DFT results

Calculations on an isolated sheet of GaInSSe with LDA yield an electron affinity of 4.01 eV.

Calculations on an isolated sheet of BiSbSeTe2 with HSE06@PBE (remark: doubtful) yield an electron affinity of 4.48 eV.

With LDA, we obtain for an isolated sheet of ScSbSe3 (-0.8% biaxial strain in its plane) (remark: doubtful) an electron affinity of 5.34 eV.

With PBEsol, we obtain for an isolated sheet of Pb2SeTe (on the lattice of Sn2SeTe) (remark: doubtful) an electron affinity of 3.58 eV.